DFT results

monoclinic HfO2 (P21/c), Nb on Hf's site next to Sn on Hf's site, charge 0, spin 1/2, about C1 symmetry by HSE → summed spin population Σρ(Hf) 0.03 electrons, summed spin population Σρ(Nb) 0.76 electrons, summed spin population Σρ(O) 0.19 electrons, summed spin population Σρ(Sn) 0.02 electrons